Computed values

With r2SCAN, we obtain for LaNi2 [I41/amd] a local magnetic moment on Ni of 0.14 Bohr magnetons.
With r²SCAN+rVV10, we obtain for K2Cu(C2O4)2·4H2O [P2_1/c] a local magnetic moment on Cu of 0.67 Bohr magnetons.
With r2SCAN, we obtain for CeCm4O10 [I4/mmm] a local magnetic moment on Ce of 0.07 Bohr magnetons.
Calculations on Y2Pt2Al3 intermetallic [C2/m] with r2SCAN yield a local magnetic moment on Y of 0.05 Bohr magnetons and a local magnetic moment on Pt of 0.05 Bohr magnetons.
Calculations on Sc2ZrZn6 intermetallic [P6/mmm] with r2SCAN yield a local magnetic moment on Sc of 0.09 Bohr magnetons and a local magnetic moment on Zr of 0.34 Bohr magnetons.
With r2SCAN, we obtain for Sc7Bi [Fm-3m] a local magnetic moment on Bi of -0.04 Bohr magnetons.
With r2SCAN, we obtain for La4Mg3Co [P4/mmm] a local magnetic moment on Co of 1.66 Bohr magnetons.
With r2SCAN, we obtain for NiPtCu3 intermetallic [Pnma] a local magnetic moment on Ni of 0.49 Bohr magnetons and a local magnetic moment on Pt of 0.03 Bohr magnetons.
Calculations on the mercury uranium fluoride Hg3UF6 [P-31m] with r²SCAN+rVV10 yield a local magnetic moment on U of 0.87 Bohr magnetons.
With r2SCAN, we obtain for the yttrium scandium phosphide YScP [I4/mmm] a local magnetic moment on Y of 0.19 Bohr magnetons and a local magnetic moment on Sc of 0.44 Bohr magnetons.
With r²SCAN+rVV10, we obtain for the cesium americium sulfide CsAmS4 [P4/nbm] a local magnetic moment on Am of 5.96 Bohr magnetons and a local magnetic moment on S of -0.05 Bohr magnetons.
With r²SCAN+rVV10, we obtain for F8H2NpTl [P-1] a local magnetic moment on Np of 1.75 Bohr magnetons.
With r2SCAN, we obtain for V6Cr5Ru intermetallic [Immm] a local magnetic moment on Ru of 0.41 Bohr magnetons.
With r2SCAN, we obtain for Zr3Fe2Rh intermetallic [P4/mmm] a local magnetic moment on Fe of 1.70 Bohr magnetons and a local magnetic moment on Rh of -0.04 Bohr magnetons.
With r²SCAN+rVV10, we obtain for C12H20CoN10O6 [P-1] a local magnetic moment on Co of 2.61 Bohr magnetons.
Calculations on BeCrSnF6 [P1] with r²SCAN+U+rVV10 yield a local magnetic moment on Cr of 3.08 Bohr magnetons.
With r²SCAN+U, we obtain for Na5PuO6 [C2/m] a local magnetic moment on Pu of 1.27 Bohr magnetons.
With r2SCAN, we obtain for Mg5NiPd6 intermetallic [Immm] a local magnetic moment on Ni of 0.71 Bohr magnetons.
Calculations on CMn12N3Zn4 [P4/mmm] with r2SCAN yield a local magnetic moment on C of 0.23 Bohr magnetons.
With r²SCAN+U, we obtain for the rubidium manganese chromium fluoride RbMnCrF6 [P312] a local magnetic moment on Mn of 4.28 Bohr magnetons, a local magnetic moment on Cr of 2.43 Bohr magnetons and a local magnetic moment on F of 0.04 Bohr magnetons.
Calculations on La5Ni2Zn intermetallic [I4/mcm] with r2SCAN yield a local magnetic moment on Ni of 0.08 Bohr magnetons.
Calculations on C16H8Cl2CuN2O4 [P2_1] with r²SCAN+rVV10 yield a local magnetic moment on Cu of 0.65 Bohr magnetons.
Calculations on Mn2PdPt5 [Pbam] with r2SCAN yield a local magnetic moment on Mn of 4.07 Bohr magnetons and a local magnetic moment on Pd of 0.24 Bohr magnetons.
With r²SCAN+U, we obtain for Na2TlPuBr6 [R3] a local magnetic moment on Pu of 4.82 Bohr magnetons.
With r2SCAN, we obtain for Nb3Fe8Pt intermetallic [P3m1] a local magnetic moment on Pt of 0.23 Bohr magnetons.
Calculations on Th2CmO6 [P-3m1] with r2SCAN yield a local magnetic moment on Cm of 5.93 Bohr magnetons.
Calculations on manganese uranate (MnUO4) [Imma] with r²SCAN+U yield a local magnetic moment on Mn of 4.12 Bohr magnetons and a local magnetic moment on U of 0.19 Bohr magnetons. In the lab, it shows an ordered moment of 4.9 μB (for Mn, neutron diffraction).
With r2SCAN, we obtain for Hf6FeTe2 [P-62m] a local magnetic moment on Fe of 1.19 Bohr magnetons.
With r2SCAN, we obtain for LaHfSn intermetallic [P4/nmm] a local magnetic moment on Hf of 0.44 Bohr magnetons.
With r2SCAN, we obtain for MoCrMn intermetallic [Imma] a local magnetic moment on Mo of 0.12 Bohr magnetons, a local magnetic moment on Cr of -0.78 Bohr magnetons and a local magnetic moment on Mn of 2.25 Bohr magnetons.
Calculations on In2PuCl6 [P21/c] with r²SCAN+U yield a local magnetic moment on Pu of 3.90 Bohr magnetons.
With r2SCAN, we obtain for Cr4Ge2CN [P-3m1] a local magnetic moment on C of -0.07 Bohr magnetons and a local magnetic moment on N of 0.04 Bohr magnetons.